Calculated properties

| compound | space group | system | functional | remark | surface energy [J m⁻²] |
|---|---|---|---|---|---|
| GaIn<sub>2</sub>Sr<sub>4</sub> | R-3m, rhombohedral | (10-11) facet, film thickness 9.5 Å | HSEsol | doubtful: it includes the strain energy of another functional's geometry | 0.69 |
| La2CoCuO6 | R-3 | (11-20) surface, 5.5 Å film | DFT-PBEsol | - | 0.90 |
| CuMgP<sub>2</sub>Y | P3m1, trigonal | (11-20) facet, film thickness 4.0 Å | hybrid DFT (HSE06) | - | 0.96 |
| Ca4AuSnN2 | Amm2 | (010) surface, 7.0 Å film | r²SCAN+SOC | doubtful: it includes the strain energy of another functional's geometry | 1.06 |
| trigonal Rb2KAt3 (11-20) | No. 164 | 5.2 Å thin film | PET-MAD-S 1.6 (machine-learned potential) | - | 0.16 |
| TeY<sub>5</sub> | P4/mmm, tetragonal | (110) facet, film thickness 13.4 Å | DFT (LDA) | doubtful: it includes the strain energy of another functional's geometry | 0.99 |
| CdGeS<sub>4</sub>Tl<sub>2</sub> | I-42m, tetragonal | (001) facet, film thickness 16.2 Å | SevenNet-l3i5 (machine-learned potential) | - | 0.53 |
| Al<sub>6</sub>MoNb | C2/m, monoclinic | (010) facet, film thickness 3.9 Å | DFT-PBEsol | - | 2.10 |
| BaPdZn2 | Cmcm | (001) surface, 3.8 Å film | DFT-PBEsol | - | 0.77 |
| AsNTi<sub>2</sub> | R3m, rhombohedral | (11-20) facet, film thickness 4.7 Å | DFT (LDA) | doubtful: it includes the strain energy of another functional's geometry | 2.21 |
| Al<sub>3</sub>Fe<sub>4</sub>Si | P4/mmm, tetragonal | (110) facet, film thickness 6.0 Å | PET-OMat-S (machine-learned potential) | - | 1.97 |
| CLa<sub>6</sub>O<sub>5</sub> | C2/m, monoclinic | (010) facet, film thickness 16.4 Å | MACE-MPA-0 (machine-learned potential) | - | 0.82 |
| corundum-type O<sub>3</sub>V<sub>2</sub> | R-3c, rhombohedral | (11-20) facet, film thickness 9.5 Å | r²SCAN+D3(BJ)-ATM | doubtful: it includes the strain energy of another functional's geometry | 1.72 |
| Ni<sub>2</sub>Si<sub>2</sub>Zr | P4/nmm, tetragonal | (100) facet, film thickness 7.6 Å | DFT (r2SCAN) | - | 2.05 |
| Ba<sub>2</sub>Rh | P4<sub>2</sub>/mnm, tetragonal | (100) facet, film thickness 10.7 Å | MACE-MPA-0 (machine-learned potential) | - | 0.34 |
| NaAg2Cl3 | I4/mmm | (100) surface, 9.7 Å film | AM05 | doubtful: it includes the strain energy of another functional's geometry | 0.35 |
| V5Se4 | I4/m | (110) surface, 6.5 Å film | DFT (r2SCAN) | doubtful | 0.36 |
| Ga<sub>2</sub>MnO<sub>8</sub>W | Cmmm, orthorhombic | (010) facet, film thickness 10.0 Å | DFT (r2SCAN) | - | 0.37 |
| LaPt<sub>2</sub>Zn<sub>2</sub> | I4/mmm, tetragonal | (100) facet, film thickness 6.0 Å | PET-OMAD-S (machine-learned potential) | - | 1.20 |
| SrCaSi | F-43m | (110) surface, 5.2 Å film | MACE-MPA-0 (machine-learned potential) | - | 0.56 |
| Mn<sub>5</sub>Ta<sub>4</sub>Ti | P4/mmm, tetragonal | (110) facet, film thickness 8.5 Å | PET-OMat-S (machine-learned potential) | - | 2.64 |
| Mo<sub>2</sub>NiRh | Pmmm, orthorhombic | (110) facet, film thickness 11.0 Å | DFT (r2SCAN) | - | 2.59 |
| CrHfP | Pnma, orthorhombic | (001) facet, film thickness 7.5 Å | DFT-PBEsol | - | 2.44 |
| ordered CaCuP<sub>0.5</sub>As<sub>0.5</sub> | P-6m2, hexagonal | (11-20) facet, film thickness 4.1 Å | BEEF-vdW | - | 0.93 |